crystal; system; functional; ionisation energy [eV]
fergusonite YNbO₄; (1 1 0) facet, 9.6 Å thick film; optB88-vdW; 5.54